First-principles data

Compound  Symmetry  System  Theory  Result
BaCuO2  Cmcm  at 300 K  r2SCAN  κph 5.7 W/(m K); κ_lat without phonon-isotope scattering 5.7 W/(m K); κph with boundary scattering for 100 nm grains 3.5 W/(m K); lattice thermal diffusivity αL 2.6 mm²/s; isochoric heat capacity per unit volume 2.17 MJ/(m³ K); mode-heat-capacity-weighted average anharmonic linewidth as a percentage of frequency 2.6
Sr2BaF6  #139  300 K  r2SCAN  phonon frequency below which 50% of the heat is carried 57 cm⁻¹; phonon frequency below which 90% of the heat is carried 202 cm⁻¹